CuTlFr2Br6 (Fm-3m); r²SCAN+rVV10; reflectivity at 450 nm: 7 %; reflectivity at 550 nm: 3 %; reflectivity at 633 nm: 16 %; reflectivity at 650 nm: 28 %